Simulation summary

monoclinic CSi₅ [C2/m] / revTPSS / electronic density of states near the Fermi level (within about 0.4 eV) 0.077 states/eV per atom
cubic In₂PdLa [Fm3̄m] / HSE06 hybrid DFT / electronic density of states near the Fermi level (within about 0.4 eV) 0.385 states/eV per atom